α-cristobalite SiO2(101) surface with 4.9 single silanol groups per nm², band of the antisymmetric deformation of CH3 bonded to Si (6 modes per cell) at the reacting site before the step O-SiMe3* + Si2Cl6 → O-Si(SiCl3)Cl2* + SiMe3Cl (earlier: SiMe3(NMe2) binds at O-H and loses NMe2 as HNMe2; SiCl3 = trichlorosilyl), 1.6 nm² cell by DFT (PBEsol) (remark: not checked against measurements; rough, from few k-points) → total in-plane IR intensity per cell (both components added) 6.3 km/mol